When monoclinic HgCu2I3Br (Cm) is calculated with r2SCAN+rVV10, the abs(C_Q) for Hg is 67.2 MHz and the frequency of the uppermost Hg NQR line is 33.7 MHz.